V_O near the a-Al2O3/a-In3GaZn2O8 interface, site in the amorphous In3GaZn2O8 film, 5.2 Å off interface 2, bonds to 2 indium and 2 zinc | r2SCAN (remark: one site in one model; a metastable level in HSE06; the glass itself may hold the carrier; the same calculation in HSE06 missed its lab check) | E(+1/0) − E_V, with E_V of amorphous In3GaZn2O8 0.94 eV
an O vacancy near the interface of amorphous HfO2 on amorphous In3GaZn2O8, 0.5 Å into the amorphous In3GaZn2O8 from interface 1, at a site bonded to 1 Ga + 1 Hf + 1 Zn | r2SCAN (remark: one site in one model; one charge is only metastable; the glass itself may hold the carrier; a lower structure may be missing; the same calculation in HSE06 missed its lab check) | E(+2/+1) − E_V, with E_V of amorphous In3GaZn2O8 1.43 eV